Computed values

## a single S adatom on Ir(100)
RPBE results
remark: not checked against measurements
Ead, free-atom reference (negative for exothermic adsorption): -5.390 eV

## the reaction MoO2Cl2* → MoOCl2* + O* on Si-terminated tetragonal MoSi2(112) precovered with 4.0 N(CH3)2 per nm², 1.24 nm² cell
r2SCAN+rVV10//rev-vdW-DF2 results
remark: the same calculation in rev-vdW-DF2 missed its lab check on clean surfaces' barriers; the surface itself rearranges; it may split as it lands
reaction barrier measured from the adsorbed reactant: 0.25 eV

## aqueous oxidation of the Si-Si bond of SiF-Si at a corner of a ten-atom cage cut from silicon and capped with H, as on a (111) face (a cluster model of silicon) by peracetic acid with HF, stepwise oxidation by 1 molar preassociated etchant with 3 added explicit waters
r2SCAN-D4/SMD//B3LYP-D4 results
remark: this method missed its lab check
effective activation Gibbs energy at 25 °C (maximum rise above the lowest preceding minimum, reactants included): 61.6 kJ/mol
log10 of the per-bond transition state theory rate in s⁻¹ at 25 °C with 1 M preformed etchant complex: 2.0

## beta-trisilicon tetranitride, Mg_Si–Si_N, charge -1, C1 symmetry, local vibrational mode: the 4th highest of 6, mostly of atoms other than the defect's Mg, in a phonon gap
r²SCAN results
remark: its lab check passed, but had no case like this; the structure may be metastable in r2SCAN
harmonic vibrational frequency: 828 cm^-1
harmonic frequency with ²⁶Mg replacing ²⁴Mg at the defect's Mg site: 827 cm^-1
ν̃_harm (¹⁴N → ¹⁵N at an N 1.92 Å from the defect Mg): 816 cm^-1

## aluminium antimonide in F4̄3m, pure shear stress on the (111) plane in the [112̄] direction
r²SCAN results
energy increase ΔE relative to the unsheared crystal at 21% shear strain: 87.1 meV atom⁻¹
energy increase ΔE relative to the unsheared crystal at 24.5% shear strain: 113.6 meV atom⁻¹
energy increase ΔE relative to the unsheared crystal at 28% shear strain: 141.8 meV atom⁻¹
energy increase ΔE relative to the unsheared crystal at 31.5% shear strain: 171.0 meV atom⁻¹
energy increase ΔE relative to the unsheared crystal at 35% shear strain: 201.0 meV atom⁻¹
energy increase ΔE relative to the unsheared crystal at 38.5% shear strain: 231.0 meV atom⁻¹

## gaseous LaCl3(thf), name: trichloro(tetrahydrofuran)lanthanum
G0W0@ωB97X-D3(BJ)//ωB97X-D3(BJ) results
remark: not checked against measurements
binding energy of occupied level 13, counted from the highest, with levels of like energy grouped: 18.2 eV
binding energy of occupied level 14, counted from the highest, with levels of like energy grouped: 18.5 eV
binding energy of occupied level 15, counted from the highest, with levels of like energy grouped: 21.1 eV
binding energy of occupied level 16, counted from the highest, with levels of like energy grouped: 21.2 eV
binding energy of occupied level 17, counted from the highest, with levels of like energy grouped: 22.7 eV
binding energy of occupied level 18, counted from the highest, with levels of like energy grouped: 23.3 eV

## Si(100)-(2×1), with one Cl on each dimer atom, after 3.4 exchanges per nm² of Cl for F, one impact of a neutral 25 eV Ar atom, incident along the normal, aimed at a point 0.1 Å from the highest Si atom, on a line that passes 0.58 Å from F 1.5 Å above the top and 0.10 Å from Si at the top, slab at 0 K, depths below the host's highest atom, negative above it
r2SCAN molecular dynamics results
remark: one trajectory, not a mean
kinetic energy (KE) of the substrate atoms at a simulation time of 1.2 fs: 0.00 eV
kinetic energy (KE) of the substrate atoms at a simulation time of 7.1 fs: 0.00 eV
kinetic energy (KE) of the substrate atoms at a simulation time of 13.1 fs: 0.06 eV
kinetic energy (KE) of the substrate atoms at a simulation time of 19.7 fs: 2.98 eV
kinetic energy (KE) of the substrate atoms at a simulation time of 21.3 fs: 5.16 eV
kinetic energy (KE) of the substrate atoms at a simulation time of 30.3 fs: 16.52 eV

## single Ir adatom at a triangular-microfacet step edge (B step) on the (0001) face of Re
transition-state theory on r2SCAN+rVV10 results
remark: this method missed its lab check on barriers
terrace diffusion hop rate per path at 25 °C: 48 s⁻¹
terrace diffusion hop rate per path at 100 °C: 7000 s⁻¹
terrace diffusion hop rate per path at 250 °C: 2e+06 s⁻¹
terrace diffusion hop rate per path at 400 °C: 4.7e+07 s⁻¹